Q: What does r²SCAN on r²SCAN+rVV10 geometries give for a free-standing ZrO₂ slab (parent phase: monoclinic P21/c, orientation: (-111), cation layers: 6) (bare slab, 1 Nb substituting Zr plus 1 N substituting O per 44 Å², dopants in the outermost cation plane) (remark: the same calculation in r2SCAN+rVV10 missed its lab check)?
A: The Nb segregation energy relative to the central layer of the film, negative for favorable segregation is -0.462 eV per Nb.